First-principles data

With rev-vdW-DF2, we obtain for the ALD surface step MoCl5* + Al* → MoCl4* + AlCl* on Mo(321) with 5.4 nm⁻² of preadsorbed Al (simulation cell of 1.11 nm² in the surface plane) a d(Mo–Cl) at the transition state for the bond being cleaved of 3.26 Å, a chlorine-aluminum distance in the activated complex (bond being formed) of 2.40 Å, an absolute value of the transition-state imaginary frequency, frozen slab of 44 1/cm, a total net Bader charge of the adsorbed species in the TS geometry of -1.78 e and a zero-point energy contribution to the forward activation barrier of -0.02 eV.